First-principles data

amorphous SiO₂ surface bearing 4.1 OH groups per nm², reaction O-H* + Ru(EtCp)2 → O-Ru(EtCp)* + EtCpH (Ru(EtCp)2 = bis(ethylcyclopentadienyl)ruthenium) at a full inhibitor layer of pivalic acid (bound by tBuCOOH + OH* → C5H9O2* + H2O; 2.8 per nm²), less one molecule per cell,, 1.45 nm² supercell
functional: r2SCAN+rVV10
remark: not checked against measurements; an unconfirmed saddle; one patch of a glass that a learned potential made; the slab has a lower form
E_TS − E(separated reactants): 1.10 eV
transition-state energy relative to the adsorbed state: 2.05 eV

clean (0001) surface of ruthenium, reaction [S]* + HfCp(NMe2)3 → NMe2* + [S]Hf(C5H5)(NMe2)2* (HfCp(NMe2)3 = (cyclopentadienyl)tris(dimethylamido)hafnium) at a full inhibitor layer of benzenethiol (bound by PhSH → C6H5* + S* + ½ H2; 1.9 per nm²), 1.57 nm² supercell
functional: rev-vdW-DF2//r2SCAN+rVV10
remark: not checked against measurements; from a constrained structure, not a true saddle
E_TS − E(separated reactants): 1.18 eV
transition-state energy relative to the adsorbed state: 1.98 eV

clean (110) surface of tungsten, reaction MoF6 → MoF5* + F* at a full inhibitor layer of 3-hexyne (bound by hexyne → C6H9* + ½ H2; 3.4 per nm²), 1.48 nm² supercell
functional: r2SCAN+rVV10
remark: not checked against measurements; from a constrained structure, not a true saddle; its electronic state is in doubt
E_TS − E(separated reactants): -0.99 eV
shift of the transition-state energy by the inhibitor, inhibited less uninhibited surface, each at its best site: 2.25 eV

NH₂/NH-terminated amorphous Si₃N₄ (4.3 NH₂/nm², 4.3 NH/nm²), reaction N-H* + WF6 → N-WF5* + HF, 1.16 nm² supercell
functional: HSE06-D3(BJ)//r2SCAN+rVV10
remark: r2SCAN+rVV10 missed its lab check on barriers; its edge-sharing tetrahedra may be unusually reactive; one patch of a glass that a learned potential made; the saddle may be that of another motion; the slab has a lower form
E_TS − E(separated reactants): -0.64 eV